Calculated properties

When a Sm dopant on a Na site (SmNa) in tetragonal sodium uranium fluoride (Na2UF8) (I4/mmm, no. 139) is calculated with r2SCAN with HSE06 band edges (remark: further charges may be stable), the non-4f unpaired-electron count for net charge +2 is 0.00, the non-4f unpaired-electron count for net charge +1 is 1 and the non-4f unpaired-electron count for net charge 0 is 2.
We ran r2SCAN with HSE06 band edges on Ge on Sb's site in ScGeSbO6 (P42nm) (remark: further charges may be stable) and found that its emission FWHM at 300 K for electron capture in charge state 0 is 0.70 eV.
We ran r2SCAN+rVV10 on tetragonal CdHg4TeSe4 (1110) (I-4m2, no. 119) (outermost layer CdHg4TeSe4, subsurface CdHg4TeSe4) and found that its shift of the outer Te atoms toward the vacuum, relative to the slab midplane is 0.47 Å and its shift of the outer Cd atoms toward the vacuum, relative to the slab midplane is -0.68 Å.
We ran r2SCAN on interstitial K diffusion in hexagonal carborundum (SiC) (P6_3mc, no. 186) (4H, +1 charge state) (remark: r2SCAN's barrier changed by -0.42 eV from the smaller supercell to the larger, so it may not be converged in the cell's size; At the highest saddle the closed shell isn't the lowest electronic state) and found that its migration energy in the (0 0 1) plane is 2.03 eV and its activation barrier for 3D migration (upper bound) is 3.14 eV.
When Si on Li's site in Li5La5Si4N12 (P-4b2) (site 2c at 0 0.5 0, in the growth that favours it most) is calculated with r2SCAN with HSE06 band edges (remark: further charges may be stable), the formation energy at the VBM for charge state +3 is -5.56 eV and the formation energy at the VBM for charge state +1 is 0.29 eV.
When interstitial Ba in Ba3AlF9 (Pnma) is calculated with HSE06 (remark: further charges may be stable), the double donor level (2+/+) above Ev is 7.43 eV and the double donor level (2+/+) below Ec is 1.51 eV.
When the (010) surface of Cu2CdGeSeS3 (Cm) (ending in CuS over CdGeSeS) is calculated with r2SCAN, the theoretical surface bandgap Eg is 0.61 eV.
When Al on Se's site in Al2Se3 (Cc) (site 4a at 0.15 0.25 0.89, in the growth that favours it most) is calculated with r2SCAN+rVV10 with HSE06 band edges (remark: further charges may be stable), the formation energy at the VBM for charge state -3 is 10.65 eV.
When the F–F complex (F_N–F_i) in gallium mononitride (GaN) is calculated with r2SCAN (remark: F_i can rearrange into a lower defect), the binding energy of the complex (F_N^{••} + F_i′ ⇌ (F_N-F_i)^{•}, isolated defects minus complex) is 2.77 eV.
When S on Hg's site in HgZnS2 (P-4m2) (in the growth that favours it most) is calculated with r2SCAN with HSE06 band edges, the formation energy at the VBM for charge state +2 is 1.01 eV, the formation energy at the VBM for charge state +1 is 1.04 eV, the formation energy at the VBM for charge state 0 is 1.51 eV, the formation energy at the VBM for charge state -1 is 3.22 eV and the formation energy at the VBM for charge state -2 is 4.38 eV.
When a Hf self-interstitial (Hf_i) in orthorhombic Hf2N2S (Immm, no. 71) is calculated with HSE06 (remark: further charges may be stable), the transition level (4+/3+) above Ev is 0.96 eV, the transition level (4+/3+) below Ec is 2.24 eV, the triple donor level (3+/2+) above Ev is 1.32 eV, the triple donor level (3+/2+) below Ec is 1.88 eV, the double donor level (2+/+) above Ev is 2.31 eV and the double donor level (2+/+) below Ec is 0.90 eV.
We ran r2SCAN with HSE06 band edges on an Al self-interstitial (Al_i) in orthorhombic barium aluminum oxide (BaAl4O7) (Pnma, no. 62) (remark: further charges may be stable) and found that its zero-phonon energy for hole capture at a centre of charge +2 is 3.73 eV, its E_rel (h⁺ capture at q = +2) is 2.26 eV, its emission peak energy for radiative hole capture in charge state +2 is 1.48 eV and its emission FWHM at 300 K for hole capture in charge state +2 is 0.91 eV.
We ran HSE06 on the (110) facet of magnesium monoxide (MgO) (outermost layer half a plane of MgO, subsurface MgO, from the bulk band edges) and found that its E_vac − E_VBM is 6.22 eV. When MgO (Fm-3m) is measured, the ionisation energy is 6.7 eV (MIES).
When a N dopant on an O site (NO) in hexagonal indium aluminum oxide (InAlO3) (P6_3/mmc, no. 194) (4f site at (1/3, 2/3, 0.09)) is calculated with r2SCAN with HSE06 band edges, the emission FWHM at 300 K for electron capture in charge state 0 is 0.64 eV.
We ran r2SCAN+rVV10 with HSE06 band edges on H vacancy in C11H10Cu2I2N2S (P-1) (site 2i at 0.02 0.3 0.03) (remark: further charges may be stable) and found that its E_ZPL (electron capture, initial charge 0) is 1.47 eV, its dFC (electron capture, initial charge state 0) is 1.42 eV, its ⟨ħω⟩ (e⁻ capture, initial q = 0) is 56 meV and its classical NMP barrier (e⁻ capture, initial charge state 0) is 0.00 eV.
We ran r2SCAN with HSE06 band edges on a vacant Ge site (VGe) in tetragonal Zn2GeSiN4 (I-4, no. 82) (in equilibrium with the host's decomposition products) (remark: further charges may be stable) and found that its formation energy (EF = Eg/2) is 7.91 eV.